formula; system; method; remark; Sn-C bond length (4 nearest C atoms) [angstrom]; Sn–C stretching force constant for the 4 nearest C neighbors [eV/Å²]
beta-silicon carbide; tin dopant on a silicon site, neutral charge state; HSE06 hybrid DFT; from a small supercell, whose images affect the defect strongly; 2.08; 13.0